DFT-HSE06 gives a vacant O site with 2 N occupying 2 adjacent O sites, near the amorphous HfO2/amorphous In2O3 interface (5.4 Å from interface 1 on the amorphous HfO2 side) (remark: one site in one model; a metastable level; a nearby site is lower; a lower state of another sort isn't counted; this method missed its lab check) a defect level (+1/0) above E_V of a-In2O3 of 1.44 eV.